According to r²SCAN, Ce₂Fe₁₂P₇ (P6̄, no. 174) has an elastic constant (C11) of 307 GPa, an elastic constant (C12) of 87.9 GPa, an elastic constant (C13) of 63.4 GPa, an elastic constant (C33) of 251 GPa and an elastic constant (C44) of 121 GPa.